C8H8Cl2CuN4O8 [#15] | r²SCAN+rVV10 | magnitude of e²qQ/h at the Cl site 2.46 MHz | highest nuclear quadrupole resonance frequency of chlorine 1.26 MHz